DFT results

Within r2SCAN, without spin-orbit coupling, over all directions, Ag₂ZnSiO₄ in #7 is found to have a conduction-band effective mass of 0.36 m_e.